Hf2ZrSiO8 (Pmm2), on the lattice of Hf2ZrTiO8 by DFT (LDA) -> computed band gap 1.5 eV
ZnSc2S2Se2 (Cmm2), on the lattice of ZnAl2S2Se2 by HSEsol -> computed band gap 2.2 eV
rhombohedral ZnSiS₃ (R3c) by WC -> average volume per atom 17 Å^3/atom
trigonal AgSb₂GaSe₅ (P3m1) by PET-OMat-S (machine-learned potential) (remark: doubtful: it includes the strain energy of another functional's geometry) -> formation energy per atom -0.2 eV/atom
half-Heusler LuPtBi by MACE-MPA-0 (machine-learned potential) -> average volume per atom 24 Å^3/atom
Mn6RuPdN2 (P4/mmm), +1.5% biaxial strain in the (001) plane, other dimensions held by SevenNet-0 (machine-learned potential) -> strain energy 1.523 meV atom⁻¹, half-trace of the in-plane stress tensor (compression negative) 1.285 GPa
hexagonal YP₂ (P6/mmm) by PET-MAD-S 1.6 (machine-learned potential) -> average volume per atom 19 Å^3/atom
orthorhombic magnesium silicon nitride, +2.4% shear, axes [001] and [010] by MACE-MPA-0 (machine-learned potential) -> strain energy 2.258 meV atom⁻¹, tangential stress 2.779 GPa
MoSeTe, sheet, +1% biaxial strain in its plane by DFT-PBE (remark: doubtful) -> CBM depth below vacuum 4.4 eV
orthorhombic hafnium zirconate (HfZrO₄) (Cmmm) by DFT (LDA) -> static k value 28 [measured: Hf0.5Zr0.5O2 (alloy, mixed orthorhombic/tetragonal): static permittivity = 36 (298 K, 10 nm ALD film, oxygen-rich (10 s ozone dose), 1 kHz, zero bias, small-signal capacitance)]
KScTi2O6 (Amm2), on the lattice of KScZr2O6 by DFT-r2SCAN -> effective mass of electrons 2.59 mₑ
cubic LaAlO3 (Pm-3m), +1% uniaxial strain along [001] by WC -> computed direct band gap 3.416 eV [measured: unstrained LaAlO3 (perovskite, R-3c): band gap = 5.6 eV]